Computed values

Nb2FeRuSb2 [P-4m2]; LDA; enthalpy of mixing ΔH_mix from the F-43m end members NbFeSb and NbRuSb 16.14 meV per atom